According to HSE06, CoNiZnSn in F4̄3m, No. 216 (remark: doubtful; without LO-TO splitting) has a maximum zone-center phonon frequency (no LO-TO splitting) of 203 cm^-1. According to PET-MAD-S 1.6 (machine-learned potential), Zn₄SSeTe₂ in I4̄2m, No. 121 (remark: without LO-TO splitting) has a maximum zone-center phonon frequency (no LO-TO splitting) of 273 cm^-1. At the PET-OMAD-S (machine-learned potential) level, InAl₅As₃P₃ in P3m1, No. 156 (-1% equibiaxial strain in (0001)) (remark: without LO-TO splitting) shows a maximum zone-center phonon frequency (no LO-TO splitting) of 448 cm^-1. According to r2SCAN, HgGa₄P₄Te in R3m, No. 160 (at the lattice parameters of HgGa₄P₄Se) (remark: without LO-TO splitting) has a maximum zone-center phonon frequency (no LO-TO splitting) of 389 cm^-1. According to r2SCAN+D3(BJ), KAl₂BiO₆ in R3, No. 146 (pressurized to 8 GPa) (remark: without LO-TO splitting) has a maximum zone-center phonon frequency (no LO-TO splitting) of 802 cm^-1. According to PBEsol, Cr3N2 in R-3m (-2.4% uniaxial strain along [1-100]) (remark: without LO-TO splitting) has a maximum zone-center phonon frequency (no LO-TO splitting) of 662 cm^-1. At the PBEsol level, CsAgCl2 in P4/nmm (remark: without LO-TO splitting) shows a maximum zone-center phonon frequency (no LO-TO splitting) of 229 cm^-1. At the PET-OMAD-S (machine-learned potential) level, CaBiS3 in C2/m (on the lattice of CaBiSe3) (remark: without LO-TO splitting) shows a maximum zone-center phonon frequency (no LO-TO splitting) of 390 cm^-1. According to rev-vdW-DF2, alpha-BeI₂ in Ibam, No. 72 (remark: without LO-TO splitting) has a maximum zone-center phonon frequency (no LO-TO splitting) of 487 cm^-1. According to PBEsol, W₂Mo₂Ir₃Pt in Cmm2, No. 35 (remark: without LO-TO splitting) has a maximum zone-center phonon frequency (no LO-TO splitting) of 232 cm^-1. At the PBEsol level, Ga₃AlNAs₃ in Pmm2, No. 25 (remark: without LO-TO splitting) shows a maximum zone-center phonon frequency (no LO-TO splitting) of 434 cm^-1. At the LDA level, Zr₂C in P3̄m1, No. 164 (remark: without LO-TO splitting) shows a maximum zone-center phonon frequency (no LO-TO splitting) of 570 cm^-1. According to BEEF-vdW, In5As2Sb3 in Imm2 (remark: without LO-TO splitting) has a maximum zone-center phonon frequency (no LO-TO splitting) of 194 cm^-1. At the rVV10 level, HgPbS2 in P-4m2 (at 0.5 GPa) (remark: without LO-TO splitting) shows a maximum zone-center phonon frequency (no LO-TO splitting) of 243 cm^-1. According to r2SCAN, D019 Fe3Sn in P63/mmc (+1% uniaxial strain along [1-100], other dimensions held) (remark: without LO-TO splitting) has a maximum zone-center phonon frequency (no LO-TO splitting) of 264 cm^-1. At the PET-OMat-S (machine-learned potential) level, ScIrGa2 in Cmcm (at 3 GPa) (remark: without LO-TO splitting) shows a maximum zone-center phonon frequency (no LO-TO splitting) of 233 cm^-1.